- PbZrO3 (Pbam), interstitial Fe: r²SCAN, against HSE06's band edges donor level below the CBM 0.68 eV, acceptor transition level relative to the valence band maximum 3.29 eV, distance of the deepest charge transition level from the closer band edge 1.77 eV
- B3 BeS, point defect Tl_{Be}: r²SCAN, against HSE06's band edges donor level below the CBM 1.04 eV, acceptor transition level relative to the valence band maximum 3.71 eV, distance of the deepest charge transition level from the closer band edge 1.04 eV
- AgC₂N₃ (P3₁21, #152), point defect Pᵢ: r²SCAN+rVV10, against HSE06's band edges donor level below the CBM 2.65 eV, acceptor transition level relative to the valence band maximum 2.39 eV, distance of the deepest charge transition level from the closer band edge 1.98 eV
- Li₄Ta₃NbO₁₂ (R3, #146), point defect Ru_{Nb}: r²SCAN, against HSE06's band edges donor level below the CBM 3.63 eV, acceptor transition level relative to the valence band maximum 3.10 eV, distance of the deepest charge transition level from the closer band edge 2.08 eV